First-principles data

Calculations on outward diffusion of F at the Al-terminated θ-CuAl2(001) surface (1.4 F atoms/nm², from its most stable site up to 2.15 Å deep to that on the surface) with RPBE + harmonic transition-state theory on rescaled rev-vdW-DF2 geometries and vibrations (remark: not checked against measurements) yield a lg(k/s⁻¹) at 200 °C of 6.2, a lg(k/s⁻¹) at 300 °C of 7.4 and a lg(k/s⁻¹) at 400 °C of 8.3.
With BEEF-vdW + harmonic transition-state theory on rescaled rev-vdW-DF2 geometries and vibrations, we obtain for near-surface N out-diffusion in Ti(0001) (1.9 N nm⁻², initial state: lowest-energy site 2.15–4.3 Å deep, final state: lowest-energy site ≤ 2.15 Å deep) (remark: the same calculation in rev-vdW-DF2 missed its lab check; magnetic, but relaxed without spin) a lg(k/s⁻¹) at 200 °C of -9.5, a lg(k/s⁻¹) at 300 °C of -5.5 and a lg(k/s⁻¹) at 400 °C of -2.8.